Computed values

Formula & System & Method & Remark & Result \\
\hline
tungsten diselenide (WSe2) & Se knock-on, 2H, 3-fold W-coordinated PKA, 150 atoms, T = 0 K, r2SCAN+rVV10 lattice constants, PKA direction [-0.11 -0.89 1 -0.55] at 104° to a bond, impact parameter 1.2 Å on the Se atom 4.9 Å ahead, one run, E_PKA = 11.9 eV & r²SCAN molecular dynamics & may be off, as a trajectory didn't conserve energy well & time at which the potential energy reaches its maximum 162.0 fs; displacement of the primary knock-on atom from its lattice site at maximum potential energy 2.93 angstrom; minimum Se–Se pair separation r_min attained in the simulation box 2.05 angstrom; minimum Se–W distance reached in the cell 2.29 angstrom; minimum W–W pair separation r_min attained in the simulation box 2.90 angstrom \\
SiHCl3(ads) → SiHCl2(ads) + Cl(ads) on iPr-amd-precovered (1.3 nm⁻²) Ni/Si-terminated NiSi(111) & 1.54 nm² cell, iPr-amd: N,N'-diisopropylacetamidinate & optB88-vdW//rev-vdW-DF2 & not checked against measurements & energy change of the surface reaction, each species adsorbed on its own -1.28 eV \\
bare W(110) & band of the rock of CH3 bonded to N (the highest in wavenumber of 3 such; one mode per cell) at the reacting site after the step SiMe3(NMe2) → SiMe3* + NMe2*, 1.1 nm² cell & r²SCAN+rVV10 & the product may have lower forms & proportion of the band due to the named motion 75 % \\
a-InGaZnO (In:Ga:Zn = 2:3:1) & O atom (bonded to 3 In and 1 Ga at 1.90 to 2.34 Å), defect-free quenched configuration #3 & HSE06 on r²SCAN geometries & such values missed their lab check; a learned potential made the glass & ¹⁷O quadrupolar coupling constant C_Q 2.64 MHz \\